| Compound | Symmetry | Functional | R(450 nm) [%] | R(550 nm) [%] | R(633 nm) [%] | R(650 nm) [%] |
|---|---|---|---|---|---|---|
| Nb-Ni-Sn compound Nb2NiSn | P4/mmm, tetragonal | r²SCAN | 46 | 49 | 53 | 55 |
| MoPt2GeSi2 | Pmc2_1, orthorhombic | r²SCAN | 46 | 44 | 47 | 48 |
| Pd-Ag-Au compound Pd2Ag3Au4 | C2/m, monoclinic | r²SCAN | 50 | 55 | 60 | 61 |
| yttrium zinc selenide (Y4ZnSe3) | I4/mmm, tetragonal | r²SCAN | 34 | 37 | 40 | 42 |
| yttrium rhodium germanide (YRhGe) | P-62m, hexagonal | r²SCAN | 41 | 45 | 43 | 43 |
| Sc2MgBi | P4/mmm | r²SCAN | 50 | 52 | 55 | 56 |
| Au-Zn-Sn compound Au6ZnSn | C2/m, monoclinic | r²SCAN | 58 | 71 | 76 | 77 |
| Y-Sc-Mo compound YScMo2 | P4mm, tetragonal | r²SCAN | 50 | 53 | 53 | 54 |